Calculated properties

trigonal Mg2CaAs2 (No. 164), +1.5% isotropic strain within the (0001) plane; GW (G0W0 from PBE); computed Eg 1.85 eV